First-principles data

Compound, Symmetry, Case, Theory, Remark, Result
orthorhombic Al6PAs5, "C222, #21", "tin substituting for arsenic (Sn_As) (site 1 of 3), 1 in every 10 substituted", DFT (PBEsol), doubtful, total magnetic moment per cell 0.183 μB; maximum spin magnetic moment on a single atom 0.037 μB
GaAl2Te3, C2/m, "Cd substituting for Al (next to 1 Al and 3 Te), 1 in 12", r2SCAN+D3(BJ), "doubtful: the moment doesn't fit the electron count, so bands are partly filled on this k-mesh", total magnetic moment per cell 0.750 μB; maximum spin magnetic moment on a single atom 0.146 μB
InSbSe, -, "lead substituting for antimony (Pb_Sb) (site 2 of 2) in a sheet, 1 in every 12 substituted", DFT-LDA, -, total magnetic moment per cell 1 μB; maximum spin magnetic moment on a single atom 0.200 μB
orthorhombic barium tungsten oxide Ba2WO5, "Pnma, #62", "tin substituting for tungsten (Sn_W), 1 in every 4 substituted", BEEF-vdW, -, total magnetic moment per cell 2.001 μB; maximum spin magnetic moment on a single atom 0.325 μB
BaZrSiO5, C2/c, "K substituting for Ba, 1 in 4", OFR2, -, total magnetic moment per cell 1 μB; maximum spin magnetic moment on a single atom 0.140 μB
tetragonal calcium ruthenium oxide CaRuO4, "I41/amd, #141", "osmium substituting for ruthenium (Os_Ru), 1 in every 8 substituted", r2SCAN+rVV10, -, total magnetic moment per cell 0.000 μB; maximum spin magnetic moment on a single atom 0.890 μB
CaTlTeI, R3m, "neutral I interstitial, 28-atom cell", DD-RSH-CAM, "doubtful: the k-mesh, or the interpolation on it, may be too coarse", total magnetic moment per cell 1 μB; maximum spin magnetic moment on a single atom 0.336 μB
chromium palladium telluride Cr2PdTe6, -, "neutral tellurium monovacancy (V_Te) in a sheet, 36-atom simulation cell", optPBE-vdW, "doubtful: the moment doesn't fit the electron count, so bands are partly filled on this k-mesh", total magnetic moment per cell 20.6 μB; maximum spin magnetic moment on a single atom 2.903 μB
8H-SiC, P63mc, "Se substituting for C (site 4 of 4), 12.5% Se", DFT (PBEsol), doubtful, total magnetic moment per cell 0.162 μB; maximum spin magnetic moment on a single atom 0.065 μB
CuAu-ordered CuInS2, -, "iridium substituting for indium (Ir_In), 1 in every 8 substituted", optB88-vdW, "doubtful: the moment doesn't fit the electron count, so bands are partly filled on this k-mesh", total magnetic moment per cell 0.646 μB; maximum spin magnetic moment on a single atom 0.319 μB
SiN2, Pa-3, "Cr substituting for Si, 1 in 16", DFT-LDA, -, total magnetic moment per cell 2 μB; maximum spin magnetic moment on a single atom 2.000 μB
cubic titanium iridium cobalt silicide TiIrCoSi, "F-43m, #216", "magnesium substituting for titanium (Mg_Ti), with 25% magnesium", r2SCAN+rVV10, not the ground state, total magnetic moment per cell 6 μB; maximum spin magnetic moment on a single atom 1.436 μB
monoclinic sodium nickel lead oxide Na2NiPbO4, "P2/m, #10", "fluorine substituting for oxygen (F_O) (next to 3 Na, 2 Ni and 1 Pb), with 25% fluorine", mTASK, -, total magnetic moment per cell 1 μB; maximum spin magnetic moment on a single atom 0.318 μB
ScBr3, -, "Se substituting for Br in a sheet, 4.17% Se", DFT (PBEsol), -, total magnetic moment per cell 1 μB; maximum spin magnetic moment on a single atom 0.582 μB
CsKNa2Te2, P4mm, "neutral Na vacancy, 24-atom cell", DFT-LDA, "doubtful: the moment doesn't fit the electron count, so bands are partly filled on this k-mesh", total magnetic moment per cell 0.849 μB; maximum spin magnetic moment on a single atom 0.100 μB
cubic K4H3F, "Pm-3m, #221", "sulfur substituting for fluorine (S_F), 1 in every 4 substituted", hybrid DFT (HSE06), -, total magnetic moment per cell 1 μB
cubic Ni2GeO4, "Fd-3m, #227", "niobium substituting for germanium (Nb_Ge), 1 in every 4 substituted", rSCAN, -, total magnetic moment per cell 15 μB; maximum spin magnetic moment on a single atom 1.623 μB
orthorhombic niobium vanadium oxide NbVO5, "Pmn21, #31", "hafnium substituting for niobium (Hf_Nb), with 25% hafnium", DFT (PBEsol), "doubtful: the moment doesn't fit the electron count, so bands are partly filled on this k-mesh", total magnetic moment per cell 0.728 μB; maximum spin magnetic moment on a single atom 0.162 μB
zincblende BeS, -, "cobalt substituting for beryllium (Co_Be), 1 in every 27 substituted", DFT (r2SCAN), -, total magnetic moment per cell 2.999 μB; maximum spin magnetic moment on a single atom 2.366 μB
orthorhombic RbC2N2I3, "Pmmn, #59", "neutral nitrogen monovacancy (V_N), 32-atom simulation cell", DFT (PBEsol), -, total magnetic moment per cell 1 μB
orthorhombic V4O3F5, "Imm2, #44", "titanium substituting for vanadium (Ti_V) (next to 3 F and 3 O), 1 in every 12 substituted", r2SCAN+D3(BJ), -, total magnetic moment per cell 26 μB; maximum spin magnetic moment on a single atom 2.046 μB
rhombohedral MnB2GeO6, "R-3, #148", "neutral oxygen monovacancy (V_O), 40-atom simulation cell", DFT (PBEsol), -, total magnetic moment per cell 20 μB; maximum spin magnetic moment on a single atom 4.331 μB
TiAgF6, P-1, "neutral Ag vacancy, 32-atom cell", DFT (r2SCAN), -, total magnetic moment per cell 1 μB; maximum spin magnetic moment on a single atom 0.318 μB
triclinic CaGe2O5, -, "rhenium substituting for germanium (Re_Ge) (site 1 of 3), 1 in every 8 substituted", mBEEF, -, total magnetic moment per cell 3 μB; maximum spin magnetic moment on a single atom 2.402 μB
CaNiF6, R-3, "O substituting for F, 1 in 24", DFT (r2SCAN), -, total magnetic moment per cell 1 μB; maximum spin magnetic moment on a single atom 0.847 μB
rhombohedral graphite (C), R-3m, "Cl substituting for C, 3.12% Cl", r2SCAN+rVV10, doubtful, total magnetic moment per cell 0.481 μB; maximum spin magnetic moment on a single atom 0.041 μB
triclinic zinc bismuth vanadium oxide Zn2BiVO6, "P-1, #2", "germanium substituting for bismuth (Ge_Bi), 1 in every 4 substituted", r2SCAN+rVV10, -, total magnetic moment per cell 1 μB; maximum spin magnetic moment on a single atom 0.167 μB
CaFeSbO5, C2/c, "neutral Xe interstitial, 32-atom cell", DFT (r2SCAN), -, total magnetic moment per cell 0.000 μB; maximum spin magnetic moment on a single atom 3.881 μB
tetragonal Cs2GeF2Cl4, "I4/mmm, #139", "gallium substituting for germanium (Ga_Ge), 1 in every 4 substituted", DFT-LDA, doubtful, total magnetic moment per cell 0.000 μB; maximum spin magnetic moment on a single atom 0.000 μB
tetragonal potassium strontium tantalum oxide K2SrTa2O7, "I4/mmm, #139", "neutral oxygen monovacancy (V_O) (site 1 of 3), 24-atom simulation cell", hybrid DFT (HSE06), doubtful, total magnetic moment per cell 0.500 μB; maximum spin magnetic moment on a single atom 0.014 μB
monoclinic ordered AlP0.5As0.5, "C2, #5", "neutral phosphorus monovacancy (V_P) (site 1 of 3), 36-atom simulation cell", mBJ, doubtful, total magnetic moment per cell 0.335 μB; maximum spin magnetic moment on a single atom 0.021 μB
Rb2NbSeCl5, I4mm, "W substituting for Nb, 1 in 4", mTASK, -, total magnetic moment per cell 0.998 μB; maximum spin magnetic moment on a single atom 1.213 μB